DFT results

| Formula | Symmetry | Theory | Formation enthalpy [eV/atom] |
|---|---|---|---|
| BBaF6In | P1 | r2SCAN+rVV10 | -3.2 |
| Ag7Pt | Fm-3m | r2SCAN | 0.0 |